First-principles data

According to r2SCAN+rVV10, PtNi3La2Si3Ge (space group P-4m2, No. 115) has a volume of 16.6 Å³ per atom.

According to GGA-PBEsol, a neutral Fe monovacancy (V_{Fe}) in Zr2FeNi9 intermetallic (space group P4/mmm, No. 123) (48-atom supercell, referenced to the pure elements) has a formation energy of 1.87 eV.

According to LDA, a neutral Na monovacancy (V_{Na}) (site 2 of 2) in Na3BrI2 (space group Immm, No. 71) (cell size N_atoms = 30) (remark: doubtful) has a net spin moment of the cell of 0.485 μB and a largest spin moment on one atom of 0.084 μB.

At the r2SCAN+SOC level, a Pb dopant on an Al site (Pb_{Al}) in cubic Laves phase lanthanum dialuminide (space group Fd-3m, No. 227) (substituted fraction x = 1/32) shows a substitution energy of 0.33 eV.

At the HSE06+D3(BJ) level, a sheet of V2CAs2 (space group R-3m, No. 166) (1 ML) (remark: doubtful: it includes the strain energy of another functional's geometry) shows a formation energy of -0.34 eV per atom.

According to GGA-PBEsol, InGa2Al3As6 (indium gallium aluminum arsenide) (space group Pmm2, No. 25) has a calculated widest gap near the Fermi level of 0.685 eV and a calculated gap between filled and empty levels of 0.685 eV.

According to r²SCAN, the (10-11) face of CdPbO3 (cadmium lead oxide) (space group R-3, No. 148) (9.3 Å slab) has an ionization potential of 6.65 eV.

According to r2SCAN+D3(BJ), Mo4S7Te (space group Cm) has a lattice constant a of 26.02 Å, a lattice constant b of 3.212 Å and a lattice constant c of 5.545 Å.

According to HSE12, a (110) film of FeP4 (iron tetraphosphide) (about 9 Å thick, with arsenic in place of the outermost phosphorus) has a calculated smallest direct gap of 2.007 eV.

According to HSE, the (100) face of CdSn4Se5 (cadmium tin selenide) (space group I4/m, No. 87) (9.3 Å slab) has a calculated band gap of 1.02 eV.

At the HSE06+D3 level, a sheet of BiNO4 (space group Aem2) (2 layers) shows a calculated smallest direct gap of 4.475 eV.

According to r2SCAN+rVV10, a neutral Nb monovacancy (V_{Nb}) (4-fold site) in ZnTiNb2O8 (zinc titanium niobium oxide) (space group P2, No. 3) (24-atom supercell, referenced to the pure elements) has a formation energy of 17.01 eV.

At the r2SCAN+D3(BJ) level, LiIrF6 (lithium iridium fluoride) (space group R-3, No. 148) shows a density of states within about 0.4 eV of the Fermi level of 0.422 states/eV per atom, a spin polarisation near the Fermi level of -99.66 % and a largest spin moment on one atom of 1.038 μB.

According to HSE, the (10-11) face of CaSnO3 (calcium metastannate) (space group R-3, No. 148) (9.1 Å slab) has a surface energy of 1.35 J/m².

According to optB86b-vdW, a Mo dopant on a Sb site (Mo_{Sb}) (site 4 of 4) in Sb4Te3 (space group C2/m, No. 12) (substituted fraction x = 1/24) has a net spin moment of the cell of 2.972 μB and a largest spin moment on one atom of 2.174 μB.

According to r²SCAN, a neutral Ba monovacancy (V_{Ba}) (8-fold site) in ordered Ba1.5Ca0.5Mg (space group P4/mmm, No. 123) (24-atom supercell, referenced to the pure elements) has a formation energy of 1.64 eV.

According to r²SCAN, the (311) face of Cu3Au-type Cu3Pd (5.5 Å slab) (remark: doubtful) has a density of states within about 0.2 eV of the Fermi level of 0.303 states/eV per atom.

At the rev-vdW-DF2 level, ordered In0.75Ga0.25Te0.5S0.5 (space group Pm, No. 6) shows a bulk modulus of 25 GPa.

At the r²SCAN level, IrRh5Co8 intermetallic (space group C2, No. 5) (remark: doubtful) shows a volume of 12.4 Å³ per atom.

According to r²SCAN, a Ru dopant on a Fe site (Ru_{Fe}) in FeSr2O3F (space group I4mm, No. 107) (substituted fraction x = 1/4) has a lattice constant a of 3.887 Å, a lattice constant c of 12.91 Å, a mean distance from the doped site to its 5 nearest neighbours of 2.011 Å and a change in volume per atom of 0.739 %.

According to GGA-PBEsol, Zr2PtGe (zirconium platinum germanide) (space group P21/m, No. 11) (remark: without LO-TO splitting) has a highest zone-center phonon frequency of 224 cm⁻¹.

According to r²SCAN, a (001) film of CaRuO3 (calcium ruthenium trioxide) (thickness ≈ 8 Å) has a net magnetic moment of 0.40 μB per atom.

At the HSE level, TaFe4In (space group F-43m) shows a density of states within about 0.4 eV of the Fermi level of 0.514 states/eV per atom, a spin polarisation near the Fermi level of -46.37 % and a largest spin moment on one atom of 2.954 μB.

At the r²SCAN level, the (10-10) surface of Hf2Mn3Ge (space group P63/mmc) (8.5 Å film) shows a density of states within about 0.2 eV of the Fermi level of 0.810 states/eV per atom, a spin polarisation near the Fermi level of -35.75 % and a largest spin moment on one atom of 4.166 μB.